Simulation summary

The reaction Ge-S + H2O → Ge-OH + H-S of one molecule with one Ge-S bond in a-GeS2 (single typical site: bond length 2.23 Å, Ge under attack with 4 S neighbors, departing S with 2 Ge neighbors and a bond angle of 109°) was studied in rev-vdW-DF2 on r2SCAN+rVV10 geometries (remark: barely checked against measurements; a learned potential made the glass; other bonds change too; probably about 0.2 eV too low, to judge by coupled cluster on molecules; includes the molecule's move from another atom, where it may react more easily), where its transition-state energy above the molecule's lowest state beside the bond equals 0.96 eV. gaseous SbO2F (name: fluorodioxoantimony) was studied in r2SCAN-D4//ωB97X-D3(BJ) (remark: not checked against measurements), where its VIE equals 11.65 eV, its IE_ad equals 11.38 eV, its vertical electron affinity equals 2.06 eV, its adiabatic EA equals 3.49 eV and its vertical detachment energy (VDE) of the anion equals 4.04 eV. Within rev-vdW-DF2//r2SCAN+rVV10, TiCl4 on an a-InGaZnO4 surface with an OH density of 6.9 nm⁻² (intact molecule, surface coverage 0.86 nm^-2) (remark: not checked against measurements; one small patch, and a learned potential made the glass; the surface is metastable, as it has a lower form; a bond of the surface opens) is found to have an adsorption energy (negative if bound) of -1.92 eV. gaseous Ru(Me-amd)(CO)⁺ (triplet, cation of: carbonyl(N,N'-dimethylacetamidinato)ruthenium) was studied in PBE0-D3(BJ)//ωB97X-D3(BJ), where its singlet energy relative to the triplet (without ZPE) equals 0.17 eV.